DFT results

C₁₈H₂₄N₂O₁₀S₂ (space group P1̄) by r2SCAN+rVV10 shifted to the HSE06 gap → refractive index at 589 nm in a direction 21° from the b axis 1.58, real part of the refractive index at 589 nm with the electric field 36° off the a axis 1.82, refractive index at 29° from [001] at a wavelength of 589 nm 1.97
Li4 Sc1 Se8 Tm3 (space group R3̄m) by r2SCAN shifted to the HSE06 gap → real part of the refractive index at 589 nm with the electric field perpendicular to c 2.74, c-axis refractive index at 589 nm 2.56
Eu2 O12 S3 (space group R3̄c) by r2SCAN shifted to the HSE06 gap → real part of the refractive index at 589 nm with the electric field perpendicular to c 1.65, c-axis refractive index at 589 nm 1.60
Ag2 Mn1 P2 S6 (space group C2/c) by r2SCAN+rVV10 shifted to the HSE06 gap → refractive index n for 589 nm light polarised normal to (001) 2.35, index of refraction along a at a wavelength of 589 nm 2.72, refractive index for 589 nm light polarised parallel to the b-axis 2.73
Ge2 Np1 O8 Y1 (space group I4̄m2) by r2SCAN shifted to the HSE06 gap → real part of the refractive index at 589 nm with the electric field perpendicular to c 2.09, c-axis refractive index at 589 nm 2.14
Nd6 O12 Tc1 (space group R3̄) by r2SCAN shifted to the HSE06 gap → real part of the refractive index at 589 nm with the electric field perpendicular to c 2.28, c-axis refractive index at 589 nm 2.23
Cu1 Ir1 S2 (space group P2/m) by r2SCAN shifted to the HSE06 gap → real part of the refractive index at 589 nm with the electric field 6° off the a axis 3.84, refractive index for 589 nm light polarised parallel to the b-axis 4.25, refractive index (589 nm, nearly ⊥ ab plane) 4.07
C₁₆H₁₄N₂O₁₀ (space group P1̄) by r2SCAN+rVV10 shifted to the HSE06 gap → refractive index at 589 nm in a direction 28° from the b axis 1.55, refractive index at 15° from [001] at a wavelength of 589 nm 1.87, real part of the refractive index at 589 nm with the electric field 41° off the a axis 2.17
Nb2 Pt3 S8 (space group Pbam) by r2SCAN shifted to the HSE06 gap → index of refraction along a at a wavelength of 589 nm 3.37, refractive index for 589 nm light polarised parallel to the b-axis 3.50, c-axis refractive index at 589 nm 3.27
SrCa2MgBr8 (space group P2/m) by r2SCAN+rVV10 shifted to the HSE06 gap → real part of the refractive index at 589 nm with the electric field 19° off the a axis 1.81, refractive index at 19° from [001] at a wavelength of 589 nm 1.81, refractive index for 589 nm light polarised parallel to the b-axis 1.83
K1 Mn1 S2 (space group C2/c) by r2SCAN shifted to the HSE06 gap → refractive index at 30° from [001] at a wavelength of 589 nm 1.66, refractive index for 589 nm light polarised parallel to the b-axis 1.96, real part of the refractive index at 589 nm with the electric field 59° off the a axis 2.38
C₂₆H₃₄Cl₂N₆O₄ (space group P1̄) by r2SCAN+rVV10 shifted to the HSE06 gap → real part of the refractive index at 589 nm with the electric field 25° off the a axis 1.55, refractive index at 44° from [001] at a wavelength of 589 nm 1.93, n(589 nm, E nearly ⊥ ac) 2.13
Cs2U3TaO12 (space group C2/m) by r2SCAN+U shifted to the HSE06 gap → refractive index for 589 nm light polarised parallel to the b-axis 2.04, refractive index n at 589 nm for polarisation normal to (100) 2.04, c-axis refractive index at 589 nm 2.05
Br1 Cl4 Tl1 (space group C2/c) by r2SCAN+rVV10 shifted to the HSE06 gap → refractive index for 589 nm light polarised parallel to the b-axis 1.89, refractive index at 20° from [001] at a wavelength of 589 nm 1.91, real part of the refractive index at 589 nm with the electric field 25° off the a axis 2.44
TlBaUSe4 (space group I4mm) by r2SCAN+rVV10 shifted to the HSE06 gap → real part of the refractive index at 589 nm with the electric field perpendicular to c 3.94, c-axis refractive index at 589 nm 3.33
Ge2 N2 O1 (space group Cc) by r2SCAN shifted to the HSE06 gap → refractive index for 589 nm light polarised parallel to the b-axis 1.93, refractive index nearly perpendicular to (100) at a wavelength of 589 nm 1.95, refractive index at 9° from [001] at a wavelength of 589 nm 2.02; vs observed: Ge2 N2 O1 (phase not stated): refractive index 1.8 (film, GeO2 layer nitrided by long ammonia anneal)